Calculated properties

Q: What does ωB97M-V/SMD//B3LYP-D4 give for Ge-Si bond oxidation in an aqueous medium with HO₂⁻ as the oxidant (SiGe represented by a GeH₂(SiH₃)-SiH₃ cluster) (stepwise oxidative pathway, 1 M etchant, 2 added explicit waters) (remark: this method missed its lab check; the vibrations don't confirm a saddle)?
A: The relative Gibbs energy of TS1 (Si-O formation, 25 °C, separated reactants taken as zero) is 33.0 kJ/mol.

Task: estimate the DLPNO-CCSD(T)/CBS//B3LYP-D4 plus ωB97M-V/SMD solvation result for the wet chemical oxidation of the Si-Si bond of Si(SiH₃)₂(OH)-SiH₃ (Si cluster model) with aqueous H₂O₂ (stepwise oxidative pathway, 1 M etchant, 3 added explicit waters) (remark: this method missed its lab check; in ωB97M-V/SMD it lies below a neighboring minimum, so is no barrier from that side).
Answer: Gibbs free energy of the first transition state (Si-O bond formation and H transfer) relative to the separated reactants at 25 °C 90.2 kJ/mol

Task: estimate the LC-ωPBE-D3(BJ)/SMD//B3LYP-D4 result for the aqueous cleavage of the Si-N bond of Si(SiH3)(NH2)2-NHSiH3 (a cluster model of silicon-rich nitride) by H3PO4 (3 further explicit waters, etchant at 1 mol/L, associative path) (remark: this method missed its lab check; no saddle was found, so a constrained structure stands in for it).
Answer: Gibbs free energy of the first transition state (Si-O bond formation and H transfer) relative to the separated reactants at 25 °C 8.4 kJ/mol and G(TS4) − G(separated reactants) for Si-N cleavage at 25 °C -28.4 kJ/mol

Task: estimate the PBE0-D3(BJ)/SMD//B3LYP-D4 result for the wet-etch step in which H₃PO₄ in water breaks the Ga-N bond of the GaN cluster model GaCl₂(H₂O)-NH₂ (3 additional explicit waters, etchant concentration 1 mol/L, via initial coordination of the entering group to the metal) (remark: this method missed its lab check; in ωB97M-V/SMD it lies below a neighboring minimum, so is no barrier from that side; includes the metal's uptake of water; the metal may hold too few waters).
Answer: relative Gibbs energy of TS1 (Ga-O formation, 25 °C, separated reactants taken as zero) 16.9 kJ/mol